Computed values

r²SCAN run on C16 Zr₂Ni finished: NN Ni–Ni separation = 2.62 Å, minimum zirconium–nickel bond distance d_min = 2.75 Å
r²SCAN run on RaCrS₃ in P6₃/mmc finished: minimum chromium–sulfur bond distance d_min = 2.37 Å, minimum radium–sulfur bond distance d_min = 3.42 Å
r²SCAN+U run on Ni(SO4)2 in R3 finished: minimum sulfur–oxygen bond distance d_min = 1.45 Å, minimum nickel–oxygen bond distance d_min = 2.01 Å
r²SCAN run on NaAc(CN2)2 in I422 finished: minimum carbon–nitrogen bond distance d_min = 1.23 Å, minimum actinium–nitrogen bond distance d_min = 2.74 Å, minimum sodium–nitrogen bond distance d_min = 2.74 Å
r²SCAN+rVV10 run on Sb2OS2 in C2/m finished: minimum antimony–oxygen bond distance d_min = 2.03 Å, minimum antimony–sulfur bond distance d_min = 2.44 Å
r²SCAN run on Ca₈Rh₂Cu in Cm finished: minimum calcium–rhodium bond distance d_min = 2.85 Å, minimum calcium–copper bond distance d_min = 3.07 Å
r²SCAN run on Ti₄GeC₂P in P-6m2 finished: minimum titanium–carbon bond distance d_min = 2.13 Å, minimum titanium–phosphorus bond distance d_min = 2.49 Å, minimum titanium–germanium bond distance d_min = 2.74 Å
r²SCAN+rVV10 run on Cs₃Sb₂I₉ in P-3m1 finished: minimum antimony–iodine bond distance d_min = 2.89 Å, minimum cesium–iodine bond distance d_min = 4.19 Å
r²SCAN+U run on CaMg₃₀CoO₃₂ in P4/mmm finished: minimum magnesium–oxygen bond distance d_min = 2.01 Å, minimum cobalt–oxygen bond distance d_min = 2.02 Å, minimum calcium–oxygen bond distance d_min = 2.21 Å
r²SCAN+rVV10 run on La₃RuBi in P6₃/mmc finished: minimum lanthanum–ruthenium bond distance d_min = 2.77 Å, minimum lanthanum–bismuth bond distance d_min = 3.64 Å
r²SCAN run on La2Rh8As in Amm2 finished: minimum rhodium–arsenic bond distance d_min = 2.33 Å, NN Rh–Rh separation = 2.61 Å, minimum lanthanum–rhodium bond distance d_min = 3.02 Å
r²SCAN+U+rVV10 run on AgNiBr4 in P2/m finished: minimum nickel–bromine bond distance d_min = 2.56 Å, minimum silver–bromine bond distance d_min = 2.71 Å
r²SCAN+U run on KNiRhF₆ in Imma finished: minimum nickel–fluorine bond distance d_min = 1.95 Å, minimum rhodium–fluorine bond distance d_min = 1.97 Å, minimum potassium–fluorine bond distance d_min = 2.72 Å
r²SCAN run on K₄BaSi₃O₉ in Ama2 finished: minimum silicon–oxygen bond distance d_min = 1.59 Å, minimum barium–oxygen bond distance d_min = 2.54 Å, minimum potassium–oxygen bond distance d_min = 2.63 Å
r²SCAN run on CrFe₂Ni in I4/mmm finished: minimum chromium–nickel bond distance d_min = 2.52 Å, NN Fe–Fe separation = 2.52 Å
r²SCAN run on YMg₃Cu₂ in P6₃/mmc finished: minimum magnesium–copper bond distance d_min = 2.73 Å, NN Mg–Mg separation = 2.88 Å, minimum yttrium–copper bond distance d_min = 3.02 Å
r²SCAN+rVV10 run on K₂AcScTe₄ in P2/m finished: minimum scandium–tellurium bond distance d_min = 3.00 Å, minimum actinium–tellurium bond distance d_min = 3.28 Å, minimum potassium–tellurium bond distance d_min = 3.40 Å
r²SCAN run on HfRh₂P₂ in P-3m1 finished: minimum rhodium–phosphorus bond distance d_min = 2.30 Å, minimum hafnium–phosphorus bond distance d_min = 2.69 Å
r²SCAN run on Rb₃(O₂)F₂ in Immm finished: NN O–O separation = 1.33 Å, minimum rubidium–fluorine bond distance d_min = 2.78 Å, minimum rubidium–oxygen bond distance d_min = 2.81 Å
r²SCAN+rVV10 run on Cs₃GaTe₄ in Imm2 finished: minimum gallium–tellurium bond distance d_min = 2.56 Å, minimum cesium–gallium bond distance d_min = 3.68 Å, minimum cesium–tellurium bond distance d_min = 3.81 Å
r²SCAN run on Co2Ir in P6/mmm finished: NN Co–Co separation = 2.34 Å, NN Ir–Ir separation = 2.59 Å
r²SCAN+rVV10 run on BiGaAlSe₄ in P4/nnc finished: minimum aluminum–selenium bond distance d_min = 2.41 Å, minimum gallium–selenium bond distance d_min = 2.42 Å, minimum bismuth–selenium bond distance d_min = 2.96 Å
r²SCAN+U run on BaZnFe₆O₁₁ in R-3m finished: minimum iron–oxygen bond distance d_min = 1.86 Å, minimum zinc–oxygen bond distance d_min = 1.95 Å, minimum barium–oxygen bond distance d_min = 2.76 Å
r²SCAN run on NaBa₃PaO₆ in R-3c finished: minimum protactinium–oxygen bond distance d_min = 2.19 Å, minimum sodium–oxygen bond distance d_min = 2.54 Å, minimum barium–oxygen bond distance d_min = 2.63 Å
r²SCAN run on Ti₁₀MnSb₅ in I422 finished: minimum manganese–antimony bond distance d_min = 2.63 Å, NN Ti–Ti separation = 2.63 Å, minimum titanium–manganese bond distance d_min = 2.76 Å, minimum titanium–antimony bond distance d_min = 2.76 Å
r²SCAN+rVV10 run on Rb₄ScPu₃Se₈ in R-3m finished: minimum scandium–selenium bond distance d_min = 2.79 Å, minimum plutonium–selenium bond distance d_min = 2.92 Å, minimum rubidium–selenium bond distance d_min = 3.38 Å
r²SCAN run on TiAu₉ in C2/m finished: NN Au–Au separation = 2.83 Å, minimum titanium–gold bond distance d_min = 2.86 Å
r²SCAN+U run on SrMn₂O₄ in Pbcm finished: minimum manganese–oxygen bond distance d_min = 1.90 Å, minimum strontium–oxygen bond distance d_min = 2.43 Å
r²SCAN run on Mg₃Cu₄Al₂ in C2/m finished: minimum copper–aluminum bond distance d_min = 2.45 Å, minimum magnesium–copper bond distance d_min = 2.88 Å
r²SCAN run on Au₅InTe in P4/mmm finished: NN Au–Au separation = 2.94 Å, minimum gold–indium bond distance d_min = 2.94 Å, minimum gold–tellurium bond distance d_min = 2.96 Å
r²SCAN+rVV10 run on Co₂TeSeBr₂ in Pmm2 finished: minimum cobalt–selenium bond distance d_min = 2.39 Å, minimum cobalt–bromine bond distance d_min = 2.41 Å, minimum cobalt–tellurium bond distance d_min = 2.46 Å
r²SCAN+rVV10 run on C12H16N4NiO4S in C2/c finished: minimum nitrogen–hydrogen bond distance d_min = 1.02 Å, minimum hydrogen–carbon bond distance d_min = 1.08 Å, NN C–C separation = 1.39 Å, minimum oxygen–sulfur bond distance d_min = 1.48 Å, minimum nitrogen–nickel bond distance d_min = 2.08 Å